Computed values

Q: What does DFT-r2SCAN give for YCoHfN3 (space group Pnma, No. 62) (remark: the magnetic order is undecided)?
A: The magnetic moment is 0.0 μB per atom.

Q: What does DFT-r2SCAN give for B5C2 (space group C2, No. 5)?
A: The magnetic moment is 0.0 μB per atom.

Q: What does DFT-r2SCAN give for semi-Heusler MnCuSb?
A: The magnetic moment is 0.0 μB per atom.

Q: What does r²SCAN+rVV10 give for CsRb3CaCr3Br6Cl6 (space group P4mm, No. 99) (remark: the magnetic order is undecided)?
A: The magnetic moment is 0.6 μB per atom.